{"formula": "Zr₅Ru", "sg": "C2/m", "case": "(100) facet, 10.2 Å slab", "xc": "r2SCAN+SOC", "remark": "doubtful: it includes the strain energy of another functional's geometry", "surface energy γ [J/m2]": 1.64}
{"formula": "TaMo₂CN₂", "sg": "P-6m2", "case": "V(N) (q = 0) defect, 24 atoms/cell", "xc": "rMS-RPBEl", "density of electronic states g(E) within roughly 0.4 eV on either side of the Fermi level [states/eV per atom]": 0.348}
{"formula": "Ge₆Si₅C₃", "sg": "Cm", "case": "N(C) defect (next to 4 Ge), 1/6 substitution", "xc": "r²SCAN", "density of electronic states g(E) within roughly 0.4 eV on either side of the Fermi level [states/eV per atom]": 0.098}
{"formula": "Ag6GaAl", "sg": "P4/mmm", "case": "neutral Ag-on-Al antisite, 32-atom cell", "xc": "r2SCAN+D3(BJ)-ATM", "density of electronic states g(E) within roughly 0.4 eV on either side of the Fermi level [states/eV per atom]": 0.267}
{"formula": "Zr₄CuP", "sg": "P4/mcc", "case": "Zr(Cu) (q = 0) defect, 24 atoms/cell", "xc": "r²SCAN", "mean radial shift ⟨Δr⟩ of the defect's first neighbours (negative if inward) [Å]": 0.082, "max. displacement of host atoms [Å]": 0.094}
{"formula": "Y₃LaO₆", "sg": "R-3", "xc": "LAK", "CBM effective mass [mₑ]": 0.50}
{"formula": "In₆GaAs₆Sb", "sg": "Cm", "case": "Te(As) defect (site 2 of 6), 1/18 substitution", "xc": "r²SCAN", "a-axis lattice constant [Å]": 18.96, "lattice constant b [Å]": 4.359, "c [Å]": 10.62, "mean dopant–neighbour distance over the 4 closest atoms [Å]": 2.907, "ΔV_atom/V_atom [%]": 1.756}
{"formula": "Zr₃TiIn₃Se₈", "sg": "R-3m", "case": "V(In) (q = 0) defect, supercell size: 30 atoms, reference: pure elements", "xc": "r²SCAN", "ΔE_f [eV]": -0.60}
{"formula": "YbCu₄Cd", "sg": "F-43m", "case": "Cd(Yb) (q = 0) defect, supercell size: 24 atoms, reference: pure elements", "xc": "rMS-RPBEl", "remark": "doubtful: it includes the strain energy of another functional's geometry", "ΔE_f [eV]": 1.44}
{"formula": "FePdSb₄", "sg": "P2₁/c", "case": "(010) facet, 12.7 Å slab", "xc": "HSE06", "remark": "doubtful: the cells may differ in a second way, such as a distortion that only some of them made, so their differences needn't come from the stated change", "work function Φ [eV]": 4.36}
{"formula": "SrPdAg₄", "sg": "P-6m2", "case": "V(Sr) (q = 0) defect, 36 atoms/cell", "xc": "r²SCAN", "density of electronic states g(E) within roughly 0.4 eV on either side of the Fermi level [states/eV per atom]": 0.266}
{"formula": "Zr₄ZnN₃", "sg": "P6₃/mmc", "case": "Ni(Zn) defect, 1/6 substitution", "xc": "HSE06", "energy of substitution [eV]": 0.96}
{"formula": "CaAg₂In", "sg": "P6₃/mmc", "case": "(10-10) facet, 4.1 Å slab", "xc": "HSE06", "remark": "doubtful: it includes the strain energy of another functional's geometry", "surface energy γ [J/m2]": 0.88}
{"formula": "Pt₂Ge", "sg": "P31m", "case": "Nb(Pt) defect (11-fold site), 1/18 substitution", "xc": "r²SCAN", "remark": "doubtful: it includes the strain energy of another functional's geometry", "energy of substitution [eV]": -0.01}
{"formula": "SnZnTe₂", "sg": "P6₃mc", "case": "2D sheet, 2 ML", "xc": "HSE06+D3(BJ)", "remark": "doubtful", "electron affinity (EA) [eV]": 5.45}
{"formula": "SrNi3Ge2", "sg": "P63/mmc", "case": "(10-10) surface, 10.4 Å film", "xc": "SevenNet-0 (machine-learned potential)", "surface energy γ [J/m2]": 1.29}
{"formula": "Ti₄Co₇Si₆", "sg": "Im-3m", "case": "Co(Ti) (q = 0) defect, 34 atoms/cell", "xc": "r²SCAN", "remark": "doubtful: the average over energy may be far from the value at the Fermi level itself, and can even change the other way", "density of electronic states g(E) within roughly 0.4 eV on either side of the Fermi level [states/eV per atom]": 0.350, "degree of spin polarisation around E_F [%]": 7.28}
{"formula": "HfAgZn", "sg": "I4mm", "case": "neutral H interstitial, 27-atom cell, from the pure elements", "xc": "SCAN+rVV10", "remark": "doubtful: it includes the strain energy of another functional's geometry", "ΔE_f [eV]": -0.28}
{"formula": "Zr6C2N", "case": "(101) film, about 10 Å thick ({301} on the underlying tetragonal axes), with Ge for the outermost C", "xc": "HSE06", "remark": "doubtful: this k-mesh is coarse for a metal", "work function Φ [eV]": 4.80}
{"formula": "Fe₂Pt₂PdNi", "sg": "Cm", "xc": "SevenNet-l3i5 (machine-learned potential)", "Hill shear modulus [GPa]": 61.68, "E_VRH [GPa]": 167.0, "ν_H": 0.354, "polycrystalline longitudinal sound velocity [km s⁻¹]": 4.503, "isotropic aggregate V_S [km s⁻¹]": 2.141, "Debye temperature from elastic constants [K]": 299.5}
{"formula": "Sc2InSe", "sg": "R-3m", "case": "(11-20) surface, 7.3 Å film", "xc": "r2SCAN+SOC", "density of electronic states g(E) within roughly 0.2 eV on either side of the Fermi level [states/eV per atom]": 0.816}
{"formula": "FeCo₂", "sg": "C2/m", "case": "(001) facet, 11.9 Å slab", "xc": "SOGGA", "density of electronic states g(E) within roughly 0.2 eV on either side of the Fermi level [states/eV per atom]": 0.990, "degree of spin polarisation around E_F [%]": -69.85, "highest spin moment of any atom [Bohr magnetons]": 2.615}
{"formula": "InGaAsSb", "sg": "Pmn2₁", "case": "V(Ga) (q = 0) defect, 32 atoms/cell", "xc": "HSE06", "theoretical HOMO-LUMO energy gap ΔE_HL [eV]": 0.000}
{"formula": "CoFCl", "sg": "P2₁/m", "case": "2D sheet, 1-layer", "xc": "sX-LDA", "net spin moment [μB per atom]": 1.00}
{"formula": "CePdSb", "sg": "P6₃/mmc", "xc": "PBEsol", "remark": "without LO-TO splitting", "highest Γ-point phonon frequency [cm^-1]": 201}
{"formula": "Ca₃Au₂Zn₉", "sg": "C2/m", "case": "V(Zn) (q = 0) defect (9-fold site), 28 atoms/cell", "xc": "HSE06", "density of electronic states g(E) within roughly 0.4 eV on either side of the Fermi level [states/eV per atom]": 0.349}
{"formula": "CsSnF2Br", "sg": "Cm", "case": "neutral F vacancy, 35-atom cell, from the pure elements", "xc": "AM05", "remark": "doubtful: it includes the strain energy of another functional's geometry", "ΔE_f [eV]": 4.78}
{"formula": "TbScGe", "sg": "I4/mmm", "case": "(001) facet, 7.7 Å slab", "xc": "PBEsol", "net spin moment [μB per atom]": 1.88}
{"formula": "Sc4PdGa3", "sg": "P4/mmm", "case": "neutral Pd-on-Sc antisite (8-fold site), 32-atom cell, from the pure elements", "xc": "SevenNet-0 (machine-learned potential)", "remark": "doubtful: it relaxed to a cell whose proportions differ from the given one's by over 8%", "ΔE_f [eV]": -0.22}
{"formula": "Ga₃Al₂As₂P₃", "sg": "F222", "xc": "r²SCAN", "ρ_calc [g/cm3]": 3.946, "mean NN distance [Å]": 2.389, "mean bond length at the As site for 4-fold coordination [Å]": 2.434}
{"formula": "Pt₂PdSe₆", "sg": "P-31m", "xc": "rVV10", "ΔH_f [eV per atom]": -0.32}
{"formula": "Sc3Ru2Ni", "sg": "P4/mmm", "xc": "PBEsol", "Hill shear modulus [GPa]": 62.05, "E_VRH [GPa]": 162.5, "elastic stiffness coefficient c11 [GPa]": 255.3, "elastic stiffness coefficient c12 [GPa]": 88.99, "elastic stiffness coefficient c13 [GPa]": 86.58, "elastic stiffness coefficient c33 [GPa]": 242.9}